formula  case  theory  remark  smallest bonded Hf–N distance [Å]  max. Hf-N bond distance [Å]  minimum adsorbate–substrate bond length d(Hf–O) [Å]  longest Hf–O bond length to the surface [Å]  height relative to the topmost heavy atom of the surface before adsorption [Å]
hydroxylated monoclinic ZrO2(-111), with 2.3 terminal OH, 2.3 bridging OH and 2.3 H2O per nm²  Hf atom (in C9H24HfN3; bonded to 3 N, and to 3 O of the surface) of the adsorbed product of the step O-H* + Hf(NEtMe)4 → O-Hf(NEtMe)3* + HNEtMe, coverage 0.75 per nm²  r2SCAN+rVV10  the product may have lower forms  2.06  2.27  2.13  2.29  0.6
clean surface of InGaZnO4 in the amorphous phase  Hf atom (in C4H12HfN2; bonded to 2 N, and to 3 O of the surface) of the adsorbed product of the step Hf(NMe2)3* → Hf(NMe2)2* + NMe2* (earlier: Hf(NMe2)4 dissociates at its bond to NMe2), coverage 0.86 per nm²  r2SCAN+rVV10  one small patch, and a learned potential made the glass; the product may have lower forms  2.06  2.26  1.92  2.23  0.2